Simulation summary

Formula & Case & Theory & Remark & Result \\
\hline
Al(CH$_{3}$)Cl* dissociation into AlCl* and CH$_{3}$* on Mo(110) & - & harmonic transition-state theory on RPBE//rev-vdW-DF2 & a pose with a barely broken bond is lower & log10 of the forward rate coefficient in s⁻¹ at 200 °C 5.7; log10 of the forward rate coefficient in s⁻¹ at 300 °C 6.8; log10 of the forward rate coefficient in s⁻¹ at 400 °C 7.5 \\
reaction Ru(tmm)* → Ru(CH2C(CH)CH2)* + H* on Ru(10-15) & tmm: trimethylenemethane & harmonic transition-state theory on RPBE//rev-vdW-DF2 & - & log10 of the forward rate coefficient in s⁻¹ at 200 °C 4.8; log10 of the forward rate coefficient in s⁻¹ at 300 °C 6.2; log10 of the forward rate coefficient in s⁻¹ at 400 °C 7.1; base-10 logarithm of the per-site reverse rate constant in s⁻¹ at 300 °C and unit coverages 6.7 \\
Rh(CO)$_{3}$* dissociation into Rh(CO)$_{2}$* and CO* on Rh(111) & - & harmonic transition-state theory on r2SCAN+rVV10//rev-vdW-DF2 & the same calculation in rev-vdW-DF2 missed its lab check on barriers; the slab's lower magnetic state isn't used & log10 of the forward rate coefficient in s⁻¹ at 200 °C 10.0; log10 of the forward rate coefficient in s⁻¹ at 300 °C 10.6; log10 of the forward rate coefficient in s⁻¹ at 400 °C 11.0; base-10 logarithm of the per-site reverse rate constant in s⁻¹ at 300 °C and unit coverages 8.8 \\
CH$_{3}$CO* + O* → CH$_{2}$CO* + OH* step on the (111) surface of Ir & - & harmonic transition-state theory on rev-vdW-DF2 & this method missed its lab check on barriers; the barrier may be too low, as DFT didn't follow the whole path & log10 of the forward rate constant in site⁻¹ s⁻¹ at 200 °C and unit coverages -0.3; log10 of the forward rate constant in site⁻¹ s⁻¹ at 300 °C and unit coverages 1.8; log10 of the forward rate constant in site⁻¹ s⁻¹ at 400 °C and unit coverages 3.3; base-10 logarithm of the per-site reverse rate constant in s⁻¹ at 300 °C and unit coverages 6.9 \\
elementary step *AlH(N(CH$_{3}$)$_{3}$) → *AlH + *N(CH$_{3}$)$_{3}$ on the (111) surface of copper & - & harmonic transition-state theory on rev-vdW-DF2 & this method missed its lab check on barriers & log10 of the forward rate coefficient in s⁻¹ at 200 °C 6.7; log10 of the forward rate coefficient in s⁻¹ at 300 °C 7.9; log10 of the forward rate coefficient in s⁻¹ at 400 °C 8.7; base-10 logarithm of the per-site reverse rate constant in s⁻¹ at 300 °C and unit coverages 9.9 \\
reaction AlCpCl* → Al(Cp)* + Cl* on Al-terminated Al3Ti(110) & - & harmonic transition-state theory on optB88-vdW//rev-vdW-DF2 & the same calculation in rev-vdW-DF2 missed its lab check on barriers & log10 of the forward rate coefficient in s⁻¹ at 200 °C 9.4; log10 of the forward rate coefficient in s⁻¹ at 300 °C 10.0; log10 of the forward rate coefficient in s⁻¹ at 400 °C 10.4; base-10 logarithm of the per-site reverse rate constant in s⁻¹ at 300 °C and unit coverages 12.1 \\
surface step CHNC(CH₃)NC* + O* → CNC(CH₃)NC* + OH* on the (0001) face of cobalt & - & harmonic transition-state theory on RPBE//rev-vdW-DF2 & - & log10 of the forward rate constant in site⁻¹ s⁻¹ at 200 °C and unit coverages 4.6; log10 of the forward rate constant in site⁻¹ s⁻¹ at 300 °C and unit coverages 6.3; log10 of the forward rate constant in site⁻¹ s⁻¹ at 400 °C and unit coverages 7.5; base-10 logarithm of the per-site reverse rate constant in s⁻¹ at 300 °C and unit coverages 1.2 \\
CH$_{2}$OH* dissociation to HCHO* and H* on NiSi(010) with mixed Ni/Si termination (indexed with b < a < c) & - & harmonic transition-state theory on RPBE//rev-vdW-DF2 & - & log10 of the forward rate coefficient in s⁻¹ at 200 °C 10.4; log10 of the forward rate coefficient in s⁻¹ at 300 °C 10.8; log10 of the forward rate coefficient in s⁻¹ at 400 °C 11.2; base-10 logarithm of the per-site reverse rate constant in s⁻¹ at 300 °C and unit coverages 2.4 \\